[r2SCAN] diffusion of the pair of substitutional S and a vacancy on Si sites along the Σ11 (113)[1-10] symmetric tilt grain boundary in fluorite CoSi2 (remark: not checked against measurements): segregation energy relative to the same defect in bulk CoSi₂ (negative = favourable) = -1.52 eV